Computed values

r2SCAN predicts that YIn in Cmcm, #63 has a shear modulus of 33.6 GPa, a Young's modulus of 85.3 GPa, a Poisson ratio of 0.27, a density of 5.97 g/cm³, a hydrostatic bulk modulus of 61.0 GPa and a universal anisotropy index of 1.0.
r2SCAN predicts that FeCo2Al8 in Immm, #71 has a plasma frequency of 2.79 eV, a rms Fermi velocity of 4.69 ×10⁵ m/s, a resistivity times mean free path of 31.5 ×10⁻¹⁶ Ω m², a lowest plasma frequency of 2.13 eV, a highest plasma frequency of 3.75 eV and a resistivity times mean free path along best axis of 18.4 ×10⁻¹⁶ Ω m².
r²SCAN+rVV10 predicts that Sr2Sb2Te in I4/mmm has a states at the Fermi level per eV per atom of its element (Sr 4d) of 0.16, a states at the Fermi level per eV per atom of its element (Sb 5s) of 0.014, a states at the Fermi level per eV per atom of its element (Sb 5p) of 0.28, a states at the Fermi level per eV per atom of its element (Te 5s) of 0.00 and a states at the Fermi level per eV per atom of its element (Te 5p) of 0.005.
r²SCAN+rVV10 predicts that Hg2Tl6Te3 in P-1, #2 has a mean Bader basin volume (Hg) of 28.0 Å³, a mean Bader basin volume (Tl) of 30.6 Å³ and a mean Bader basin volume (Te) of 39.7 Å³.
r2SCAN predicts that MnNi5Si in P4/mmm has a mean Bader charge (Mn) of 0.70 e, a mean Bader charge (Ni) of -0.27 e and a mean Bader charge (Si) of 0.67 e.
r²SCAN+rVV10 gives Gd4ReBr4 in P4/ncc, #130 an electron density of states mass of 5.1 m_e, an effective density of conduction states at 300 K of 2.9e+20 per cm³, a distance to the next conduction band of its spin of 0.00 eV, a distance to the conduction bottom of the other spin of 0.45 eV, a hole mass of 1.6 m_e and a hole density of states mass of 3.8 m_e.
r2SCAN gives Ni21B6Sb2 in Fm-3m a colour CIELAB (L*) of 77, a colour CIELAB (a*) of 4, a colour CIELAB (b*) of 5 and a colour CIELAB (C*) of 7.
r²SCAN + spin-orbit coupling gives Na2Sc2TiS6 in C2/m a valence spin splitting of 0.00 meV, a valence spin splitting coefficient α of 0.00 eV Å, a conduction spin splitting of 0.00 meV and a conduction spin splitting coefficient α of 0.00 eV Å.